First-principles data

| Crystal | Functional | Stretched N-Si bond length in the TS geometry (bond breaking) [Å] | Magnitude of the TS imaginary frequency with the slab atoms held fixed [cm^-1] | Total net Bader charge of the adsorbed species in the TS geometry [e] | ZPE(TS) − ZPE(reactant state) [eV] |
|---|---|---|---|---|---|
| dissociation of adsorbed SiCl<sub>2</sub>N(CH<sub>3</sub>)<sub>2</sub> into adsorbed N(CH<sub>3</sub>)<sub>2</sub> and SiCl<sub>2</sub> on the Si-terminated Mo<sub>5</sub>Si<sub>3</sub>(110) surface | rev-vdW-DF2 | 2.84 | 156 | -0.80 | -0.07 |